## amorphous InGaZnO4, O atom (neighbours Ga at 1.84 Å (which has 4 O), Zn at 1.89 Å (2 O), Zn at 1.98 Å (4 O); 3.25 Å from the defect) at an O vacancy holding one H (charge +1; as H on metal; the missing O was bonded to 1 Ga and 2 Zn; nearest metals Zn at 1.8 Å, Zn at 2.6 Å, Ga at 3.5 Å, Zn at 3.6 Å and Zn at 3.6 Å)
r2SCAN ΔSCF results
remark: not checked against measurements; a learned potential made the glass; includes a lasting rearrangement of the glass; without the cell's charged background, about 0.2 eV higher per unit of positive charge
XPS chemical shift ΔEb of the O 1s level relative to its mean in the defect-free film: 0.74 eV

## amorphous SiO2 surface with 4.1 OH groups per square nanometer, reaction O-H* + SiH2(NHtBu)2 → O-SiH(NHtBu)2* + H2 (first ligand exchange), 1.45 nm² cell
transition-state theory on rev-vdW-DF2//r2SCAN+rVV10 results
remark: r2SCAN+rVV10 missed its lab check on barriers; one patch of a glass that a learned potential made
log10 surface reaction rate constant (s⁻¹, from the adsorbed state, 100 °C): -9.8
log10 surface reaction rate constant (s⁻¹, from the adsorbed state, 200 °C): -5.2
log10 surface reaction rate constant (s⁻¹, from the adsorbed state, 300 °C): -2.2
log10 surface reaction rate constant (s⁻¹, from the adsorbed state, 400 °C): -0.1